Simulation summary

* LaAu2ZnAl in I-4m2, (100) surface, 4.2 Å film: HSE06 hybrid DFT density of states within about 0.2 eV of the Fermi level 0.987 states/eV per atom
* tetragonal Zr3Pd12In in P4/mmm, neutral zirconium vacancy (V_Zr) (site 1 of 2), periodic cell with 32 atoms: r2SCAN meta-GGA mean outward shift of the defect site's first shell of neighbours -0.026 Å, largest shift of a host atom 0.202 Å
* (001)-oriented orthorhombic NbRhNi2 surface in Pmmn, t_film = 13.8 Å: DFT-LDA work function 4.89 eV
* (110)-oriented monoclinic LiBaGaP2 surface in C2/m, t_film = 7.6 Å: DFT (PBEsol) ionization energy 4.05 eV
* cubic MgScNi4 in F-43m, neutral scandium vacancy (V_Sc), periodic cell with 24 atoms: DFT (PBEsol) density of states within about 0.4 eV of the Fermi level 0.931 states/eV per atom
* Li2MnF5 in C2/c, neutral Li vacancy, 32-atom cell: HSE06 hybrid DFT mean outward shift of the defect site's first shell of neighbours 0.148 Å, largest shift of a host atom 0.378 Å
* TaWGe in P31m, Nb substituting for Ta, 1 in 9: r2SCAN meta-GGA substitution energy -0.18 eV
* (100)-oriented monoclinic Ta2PtPd4 surface in C2/m, t_film = 8.9 Å: DFT-LDA work function 4.56 eV
* orthorhombic Hf4PdCu in Cmmm, neutral palladium-on-copper antisite defect (Pd_Cu), vs. pure elements, 36 atoms/cell: r2SCAN meta-GGA formation energy -1.09 eV
* triclinic Ag3Br2Cl2 in P-1, iodine dopant on a bromine site (I_Br), 1 out of 10: r2SCAN meta-GGA density of states within about 0.4 eV of the Fermi level 0.407 states/eV per atom
* monoclinic ordered ZrSe0.5Te1.5 in Pm: r2SCAN+D3(BJ) mean spacing of the layers 6.656 Å
* γ-palladous chloride, freestanding sheet, number of layers: 1: r2SCAN+rVV10 electron affinity 5.49 eV